First-principles data

Crystal, System, Method, Remark, Isotropic ²⁷Al hyperfine coupling a [MHz], Axial ²⁷Al hyperfine coupling b (A∥ = a + 2b) [MHz]
aluminium nitride, "lithium incorporated on the aluminum sublattice neighboring carbon incorporated on the nitrogen sublattice, charge 0, spin 1/2, about Cs symmetry, nucleus: Al with 3 N at 1.87 to 1.89 Å and 1 C at 2.21 Å, 2.21 Å from the atom with the most spin, mean of 2 alike", hybrid DFT (HSE06), this charge is never the stable one; the isotropic part lacks core polarization, 23.4, 9.37